First-principles data

We ran DFT (r2SCAN) on AlGa2PAs2 (I-4m2, #119) and found that its hole mass (harmonic mean over directions) is 0.206 m_e.
We ran HISS on Ga2Al2TeS3Se2 (P1, #1) (remark: doubtful) and found that its hole mass (harmonic mean over directions) is 1.169 m_e.
We ran DFT (PBEsol) on Cs2PbZn2Se4 (C2/m, #12) and found that its hole mass (harmonic mean over directions) is 1.012 m_e, its shear modulus (Hill average) is 16.05 GPa, its Young's modulus (Hill average) is 40.24 GPa, its Poisson's ratio (Hill average) is 0.253 and its longitudinal speed of sound in a polycrystal is 2.916 km/s.
We ran DFT (r2SCAN) on ZnSnF6 (Fm-3m, #225) (remark: doubtful) and found that its hole mass (harmonic mean over directions) is 1.235 m_e.